Simulation summary

monoclinic Al2Si2O7 [#15], Mg substitutional on Al | r2SCAN with HSE06 band edges (remark: further charges may be stable) | zero-phonon energy for electron capture at a centre of charge 0 4.89 eV | Franck–Condon relaxation energy on electron trapping by the 0 charge state 1.40 eV | average phonon energy for electron capture in charge state 0 87 meV | lower bound to the Huang-Rhys S factor for electron capture at a centre in charge state 0 16.1 | configuration-coordinate crossing-point barrier for electron capture by the 0 charge state 2.17 eV | vertical emission energy for radiative electron capture by the 0 state 3.49 eV
monoclinic PdGeSeS2 [#12], Sb substitutional on Ge | r2SCAN+rVV10 with HSE06 band edges | 0–0 transition energy for hole capture starting from charge state 0 1.13 eV | reorganisation energy λ for hole capture by a centre of charge 0 0.36 eV | ⟨ħω⟩ (h⁺ capture, initial q = 0) 21 meV | lower-bound estimate of the Huang–Rhys parameter S for hole trapping in charge state 0 16.9 | classical hole capture barrier from the configuration coordinate diagram (initial charge 0) 0.41 eV | PL peak position for radiative hole capture by the 0 charge state 0.77 eV
monoclinic indium niobate, (001)-oriented surface, O-terminated, with O and InNb beneath | r2SCAN | E − E_VBM of occupied surface states 0.41 eV | offset of the empty surface band minimum below the bulk CBM 0.14 eV | scalar surface stress ½ Tr f (positive if tensile) 1.3 N/m
orthorhombic LaPdGa [#62], neutral Ga monovacancy, at the Ga-rich extreme | r2SCAN | E_f 1.72 eV
rutile GeO2 [P42/mnm], Ge vacancy | HSE06 | (1+/0) charge transition level above the VBM 0.89 eV | (1+/0) charge transition level below the CBM 2.87 eV | (0/3−) charge transition level above the VBM 1.93 eV | (0/3−) charge transition level below the CBM 1.82 eV | (3−/4−) charge transition level above the VBM 2.05 eV | (3−/4−) charge transition level below the CBM 1.70 eV
monoclinic MgGe(PO4)2 [#12], (001)-oriented surface, terminated by a half-occupied layer of Ge, with O beneath, from the bulk band edges | r2SCAN | ionization potential 6.29 eV
LaZnSbO [P4/nmm], (100) surface, ending in LaZnSbO over LaZnSbO | r2SCAN | surface energy γ 0.74 J/m²
triclinic Ba4La3F17 [#1], La self-interstitial | r2SCAN with HSE06 band edges | (3+/2+) charge transition level above the VBM 6.01 eV | (3+/2+) charge transition level below the CBM 2.26 eV